DFT results

DFT-PBEsol run on β-silicon nitride (P63/m), Si-site Ga, 16.7% Ga substitution finished: unit cell dimension a = 7.755 angstrom, c-axis length = 2.940 angstrom, average distance from the impurity site to the 4 nearest atoms = 1.861 angstrom, per-atom volume change ΔV/V_0 = 4.483 %
DFT-PBE run on LaZn2InAs(100) slab (P4/nmm), 4.7 Å thin film finished: average nearest-neighbor distance = 2.799 angstrom, slab thickness d between the centres of the outermost atoms = 2.892 angstrom, closest atom–atom distance = 2.680 angstrom
DFT-PBEsol run on RuIn2 (Fddd), neutral vacant Ru site, 24 atoms/cell finished: N(E) within ~0.4 eV of E_F = 0.318 states/eV per atom
PBE+D3(BJ) run on CuAlAsI (R3m) finished: N(E) within ~0.2 eV of E_F = 0.356 states/eV per atom, ⟨v_F⟩ = 7.191 10⁵ m/s
DFT-PBEsol run on AgAu (R-3m) finished: N(E) within ~0.4 eV of E_F = 0.285 states/eV per atom
DFT-PBEsol run on Ti2SiGe (C2/m), (100) surface, 6.5 Å film finished: work function Φ = 3.7 eV
DFT-PBEsol run on NiCu (C2/m), (100) surface, 4.0 Å film finished: N(E) within ~0.2 eV of E_F = 1.225 states/eV per atom, spin polarisation of the electronic states near the Fermi level = -47.59 %, maximum site-projected spin moment = 0.287 μ_B
DFT-PBE run on iridium oxide (IrO2) (P42/mnm), O-site P, site fraction 1/16 (remark: doubtful) finished: energy of substitution = 2.1 eV
DFT-PBE run on SnGe2Te3 (Cm) finished: enthalpy of formation = -0.1 eV/atom
DFT-PBEsol run on cobalt ferrite (CoFe2O4) (Fd-3m) finished: unit cell dimension a = 8.017 angstrom, crystal density = 6.050 g/cm3, average nearest-neighbor distance = 1.896 angstrom, average distance from Co to its 4 nearest neighbors = 1.885 angstrom; vs measured: a = 8.38 Å, density 5.29 g/cm³ (spinel, X-ray density)
DFT-PBEsol run on bismuth niobate (BiNbO4) (I41/amd) finished: m_e* = 0.48 m_0
DFT (r2SCAN) run on MgZnO2(11-20) slab (P3m1), 9.9 Å thin film (remark: doubtful: it includes the strain energy of another functional's geometry) finished: surface energy σ = 1.3 J m-2
DFT (r2SCAN) run on In2SbBi (P4mm), isolated sheet, 2 monolayers finished: work function Φ = 4.9 eV
MACE-MPA-0 (machine-learned potential) run on ZrTa2C3 (Pmmn) finished: enthalpy of formation = -0.8 eV/atom
DFT-PBE run on zincblende boron phosphide(110) slab (F-43m), 11.3 Å thin film finished: surface energy σ = 2.0 J m-2
DFT-PBEsol run on lithium tantalate (LiTaO3) (Cmcm), (100) surface plane, 6.6 Å thin film finished: E_vac − E_CBM = 3.6 eV